DFT results

Formula; Symmetry; System; experimental value; Theory; Remark; me* [m0]
Al4PAs2Sb; Pmm2; -; -; rSCAN; -; 0.29
WSnO4; Pnna; +2.4% biaxial strain in the (010) plane; -; r²SCAN; -; 2.06
MgCdTe2; P3m1; at 4 GPa; -; optB88-vdW; -; 0.12
HfOS (hafnium oxysulfide); P213, #198; -; -; PBE; doubtful: the k-points may have missed a band edge, or a crossing of bands; 1.04
BrF3 (bromine trifluoride); Cmc21, #36; -; -; r2SCAN+rVV10; doubtful: it relaxed to a cell whose proportions differ from the given one's by over 8%; 1.48
monoclinic AlNbO4; C2/m; +3% biaxial strain in the (100) plane; -; PBE; doubtful; 1.35
ordered Na0.5Li0.5C; C2, #5; -; -; PBE; -; 0.92
CdZn3O4; Amm2; on the lattice of MgZn3O4; -; r²SCAN; -; 0.17
Ba3CdOP2; P4/mmm, #123; -; -; PBE; doubtful; 0.46
B2NP; R3m, #160; -; -; LDA; doubtful: the gap is so narrow that the bands may be inverted; 0.40
ordered ZnS0.5Se0.5; P3m1, #156; (0001) in-plane biaxial strain of -2.4%; -; PBEsol; -; 0.14
ferruccite (sodium fluoroborate); Cmcm, #63; under +2.4% shear between [010] and [001]; -; LDA; -; 0.61
W2Se3S; -; sheet, +2% biaxial strain in its plane; -; PBEsol; -; 0.31
Ba2O6SnTi; P4/mmm, #123; uniaxially strained by +2% along [100]; -; PBE; -; 0.29
MgO6Sc2Sn; P-6m2, #187; -; -; PBEsol; -; 0.63
Ca2Zn5O7; R3m; -; -; PBE; -; 0.23
AgCuHgI4; P222, #16; -; -; GFN1-xTB (tight binding); doubtful; 0.27
In2O3 (indium(III) oxide); C2/m, #12; (100) in-plane biaxial strain of +1%; unstrained In2O3 (Ia-3): electron mass = 0.3 m_e (crystalline); r2SCAN+D4; -; 0.18
24R-silicon carbide; -; ε_biax = +3% in the (0001) plane, all other strains zero; unstrained SiC (phase not stated): electron mass = 0.6 m_e; GFN1-xTB (tight binding); -; 0.60
Cs2NaInCl6; Fm-3m; +1.6% biaxial strain in the (001) plane; -; PBEsol; -; 0.43
GaTe (gallium telluride); -; 2D form; -; r²SCAN; -; 0.27
K2WO4 (dipotassium tungstate); C2/m, #12; pressurized to 6 GPa; -; PBEsol; doubtful; 1.50
YScAlN3; Imm2; -; -; PBE; doubtful; 0.28
O5SbTa; I4mm, #107; -; -; r²SCAN; -; 0.94